r²SCAN run on Sc₂WO₆ [P321, #150] finished: atomisation energy per atom including spin-orbit effects = 6.83 eV per atom
HSE06 + SOC run on HgGeTe [P3m1, #156], hole-type charge carriers finished: thermopower S with 1e+18 carriers/cm³ at 300 K = -6 μV K⁻¹, thermopower S with 1e+19 carriers/cm³ at 300 K = -6 μV K⁻¹, thermopower S with 1e+20 carriers/cm³ at 300 K = -6 μV K⁻¹, thermopower S with 1e+21 carriers/cm³ at 300 K = -5 μV K⁻¹
r²SCAN run on ordered In₀.₅Al₀.₅P [P4̄m2, #115], 300 K finished: phonon frequency below which 50% of the heat is carried = 56 1/cm, phonon frequency below which 90% of the heat is carried = 154 1/cm
HSE06 run on BaCa₂In₆O₁₂ [P6̄, #174] finished: ε_inf = 4.02, index of refraction (n) = 2.00, optical birefringence = 0.029, R (below E_g) = 0.112, electronic polarizability = 33.1 Å³ per formula unit